First-principles data

Compound	Space group	Method	Enthalpy of formation [eV per atom]
YAg2IO6	R-3, no. 148	r2SCAN	-1.21
La2AgSi2	P4/mbm	r2SCAN	-0.62